{"compound": "gold(311) surface", "space_group": "Im-3m", "system": "t_film = 9.3 Å", "method": "GGA-PBEsol", "calculated bandgap [eV]": 0.0, "measured": "bulk Au (Fm-3m): band gap = 0 eV (a metal, no gap)"}